Computed values

r²SCAN run on Ac2RuZn in Amm2 finished: D_calc = 9.13 g/cm3, atomization energy per atom = 3.89 eV/atom, N(E_F) = 0.969 per eV per atom
r²SCAN+rVV10 run on vacancy-ordered double perovskite Cs2PtI6 finished: D_calc = 5.58 g/cm3, energy relative to the most stable decomposition products = -77 meV atom⁻¹, atomization energy per atom = 2.79 eV/atom
r²SCAN+rVV10 run on Cs2BaHgSb2 in Pmc2_1, no. 26 finished: D_calc = 5.79 g/cm3, energy relative to the most stable decomposition products = 26 meV atom⁻¹, atomization energy per atom = 2.44 eV/atom
r²SCAN run on HfCu4Be in R3m finished: D_calc = 9.86 g/cm3, energy relative to the most stable decomposition products = -10 meV atom⁻¹, atomization energy per atom = 4.47 eV/atom, N(E_F) = 0.07 per eV per atom
r²SCAN+rVV10 run on ZrReRuAl in F-43m finished: D_calc = 10.82 g/cm3, energy relative to the most stable decomposition products = 304 meV atom⁻¹, atomization energy per atom = 6.43 eV/atom, N(E_F) = 1.04 per eV per atom
r²SCAN+rVV10 run on SiH2 in Cmcm finished: D_calc = 1.29 g/cm3, energy relative to the most stable decomposition products = 34 meV atom⁻¹, atomization energy per atom = 3.13 eV/atom
r²SCAN run on NaRh2Si2 in I4/mmm, no. 139 finished: D_calc = 5.87 g/cm3, energy relative to the most stable decomposition products = -15 meV atom⁻¹, atomization energy per atom = 4.97 eV/atom, N(E_F) = 0.40 per eV per atom
GGA-PBE run on LiIrAuIn4 in P4/mmm, no. 123 finished: D_calc = 9.83 g/cm3, energy relative to the most stable decomposition products = -12 meV atom⁻¹, atomization energy per atom = 3.33 eV/atom, N(E_F) = 0.38 per eV per atom
r²SCAN run on Sn(TeO3)2 in P2_1, no. 4 finished: D_calc = 5.51 g/cm3, energy relative to the most stable decomposition products = 28 meV atom⁻¹, atomization energy per atom = 4.07 eV/atom
r²SCAN run on B2 CaPd finished: D_calc = 5.65 g/cm3, energy relative to the most stable decomposition products = 11 meV atom⁻¹, atomization energy per atom = 3.75 eV/atom, N(E_F) = 0.33 per eV per atom
r²SCAN+rVV10 run on Tl2SrCl4 in I4/mmm, no. 139 finished: D_calc = 5.37 g/cm3, energy relative to the most stable decomposition products = 42 meV atom⁻¹, atomization energy per atom = 3.61 eV/atom
r²SCAN+rVV10 run on KHTe in Amm2, no. 38 finished: D_calc = 3.10 g/cm3, energy relative to the most stable decomposition products = 90 meV atom⁻¹, atomization energy per atom = 2.51 eV/atom
r²SCAN run on NaPtTl in F-43m, no. 216 finished: D_calc = 9.92 g/cm3, atomization energy per atom = 3.12 eV/atom, N(E_F) = 0.381 per eV per atom
r²SCAN run on ThNi2Be2C in I4/mmm, no. 139 finished: D_calc = 8.19 g/cm3, atomization energy per atom = 5.35 eV/atom, N(E_F) = 0.273 per eV per atom
r²SCAN run on YZn2 in Imma, no. 74 finished: D_calc = 6.17 g/cm3, energy relative to the most stable decomposition products = -52 meV atom⁻¹, atomization energy per atom = 2.81 eV/atom, N(E_F) = 0.53 per eV per atom
GGA-PBE run on K4LiBi2 in R-3m, no. 166 finished: D_calc = 3.39 g/cm3, energy relative to the most stable decomposition products = 55 meV atom⁻¹, atomization energy per atom = 1.81 eV/atom, N(E_F) = 0.14 per eV per atom
r²SCAN+rVV10 run on TlF in P-42_1m, no. 113 finished: D_calc = 9.11 g/cm3, atomization energy per atom = 3.51 eV/atom; vs experiment: TlF (Pbcm): density = 8.36 g/cm³ (293 K), cohesive energy = 582 kJ/mol (heats of formation)
r²SCAN+rVV10 run on Na2Mo2O7 in P2_1, no. 4 finished: D_calc = 4.24 g/cm3, atomization energy per atom = 5.29 eV/atom; vs experiment: Na2Mo2O7 (orthorhombic, Cmce): density = 3.53 g/cm³
r²SCAN run on NpHS in P-6m2, no. 187 finished: D_calc = 9.01 g/cm3, energy relative to the most stable decomposition products = -83 meV atom⁻¹, atomization energy per atom = 4.79 eV/atom
r²SCAN run on Cd3Po2Se in Imm2, no. 44 finished: D_calc = 6.60 g/cm3, energy relative to the most stable decomposition products = 16 meV atom⁻¹, atomization energy per atom = 2.16 eV/atom, N(E_F) = 0.00 per eV per atom
r²SCAN run on ordered Mg0.125Hg0.625Cd0.25 in Amm2, no. 38, spin-paired calculation finished: D_calc = 11.21 g/cm3, atomization energy per atom = 0.79 eV/atom, N(E_F) = 0.317 per eV per atom
r²SCAN+rVV10 run on Bi3Te2S in P-3m1 finished: D_calc = 7.83 g/cm3, energy relative to the most stable decomposition products = 53 meV atom⁻¹, atomization energy per atom = 2.85 eV/atom, N(E_F) = 0.03 per eV per atom; vs experiment: density = 8.13 g/cm³ (sulphotsumoite, calculated from cell, X-ray)
r²SCAN run on KCuS in P4/nmm, no. 129 finished: D_calc = 3.67 g/cm3, atomization energy per atom = 3.31 eV/atom
r²SCAN run on Na2Pd(CN)4 in P-1, no. 2 finished: D_calc = 2.26 g/cm3, energy relative to the most stable decomposition products = 136 meV atom⁻¹, atomization energy per atom = 5.21 eV/atom
r²SCAN+rVV10 run on Na2CoTe2F in P-3m1 finished: D_calc = 5.31 g/cm3, energy relative to the most stable decomposition products = 130 meV atom⁻¹, atomization energy per atom = 3.41 eV/atom, N(E_F) = 0.17 per eV per atom
rev-vdW-DF2 run on NbOI3 in C2 finished: D_calc = 5.25 g/cm3, energy relative to the most stable decomposition products = -4 meV atom⁻¹
r²SCAN+rVV10 run on CuAu-ordered CuInS2 in P-4m2, no. 115 finished: D_calc = 4.81 g/cm3, atomization energy per atom = 3.87 eV/atom; vs experiment: CuInS2 (chalcopyrite, I-42d): density = 4.75 g/cm³
r²SCAN+rVV10 run on BeScI in P-3m1, no. 164 finished: D_calc = 4.37 g/cm3, atomization energy per atom = 3.87 eV/atom
r²SCAN run on CaPdGa3 in Cmcm finished: D_calc = 6.22 g/cm3, energy relative to the most stable decomposition products = -18 meV atom⁻¹, atomization energy per atom = 3.59 eV/atom, N(E_F) = 0.24 per eV per atom
r²SCAN run on Nb3SiB5 in P-62m finished: D_calc = 6.55 g/cm3, energy relative to the most stable decomposition products = 249 meV atom⁻¹, atomization energy per atom = 6.57 eV/atom, N(E_F) = 0.39 per eV per atom
r²SCAN run on CaCoO3 in Cmcm, no. 63 finished: D_calc = 4.94 g/cm3, energy relative to the most stable decomposition products = 44 meV atom⁻¹, atomization energy per atom = 5.05 eV/atom, N(E_F) = 0.26 per eV per atom
GGA-PBEsol run on PdIn2Te3 in Immm finished: D_calc = 7.71 g/cm3, N(E_F) = 0.42 per eV per atom